{"formula": "low-density a-InGaZnO₄ (ρ = 5.53 g/cm³)", "case": "Ga atom (bonded to 4 O; 3.07 Å from the defect) at an O vacancy holding two H (charge +2; as one H on metal and a hydroxyl; the missing O was bonded to 4 In; nearest metals In at 2.3 Å, In at 2.3 Å, In at 2.3 Å, In at 2.6 Å and Ga at 3.6 Å)", "xc": "r2SCAN", "remark": "such values missed their lab check; a learned potential made the glass", "quadrupole coupling C_Q of ⁷¹Ga [MHz]": 15.9, "field-gradient asymmetry η": 0.84}
{"formula": "amorphous Ga₂O₃ (a-Ga₂O₃)", "case": "Ga atom (bonded to 4 O; 3.73 Å from the defect) at an O vacancy (charge 0; the missing O was bonded to 3 Ga; nearest metals Ga at 1.3 Å, Ga at 1.8 Å, Ga at 1.9 Å, Ga at 3.2 Å and Ga at 3.4 Å)", "xc": "LAK on r2SCAN geometries", "remark": "such values missed their lab check; a learned potential made the glass; includes a lasting rearrangement of the glass", "quadrupole coupling C_Q of ⁷¹Ga [MHz]": -18.2}